{"formula": "Rb2Ag2ZrSe3S", "sg": "P1, No. 1", "xc": "r2SCAN+rVV10", "shortest Zr–S distance [Å]": 2.42, "shortest Zr–Se distance [Å]": 2.55, "shortest Ag–S distance [Å]": 2.56, "shortest Rb–S distance [Å]": 3.50}
{"formula": "ScNi2Sn", "sg": "P6_3/mmc, No. 194", "xc": "r2SCAN meta-GGA", "scandium 3d occupation number per atom": 1.9, "Sc 3d-band center vs. EF (occupied states) [eV]": -2.01, "nickel 3d occupation number per atom": 8.9, "Ni 3d-band center vs. EF (occupied states) [eV]": -1.78, "tin 5s occupation number per atom": 1.4, "Sn 5s-band center vs. EF (occupied states) [eV]": -8.22}
{"formula": "Pb2CdO2F2", "sg": "C2/m, No. 12", "xc": "r2SCAN+rVV10", "hole DOS mass mdh [m_e]": 5.8, "effective density of states in the valence band at 300 K [cm^-3]": 3.5e+20, "valence-band separation Ev1 − Ev2 [eV]": 0.74}
{"formula": "SrCr3(BO3)4", "sg": "R32, No. 155", "xc": "r2SCAN+U", "remark": "metallic, and in good metals electrons carry most of the heat", "Pugh's ratio B/G": 2.33, "longitudinal wave velocity [km/s]": 8.29, "shear wave velocity [km/s]": 4.33, "Debye sound velocity vD [km/s]": 4.85, "Debye temperature θD [K]": 673, "theoretical minimum κL [W/(m·K)]": 2.1}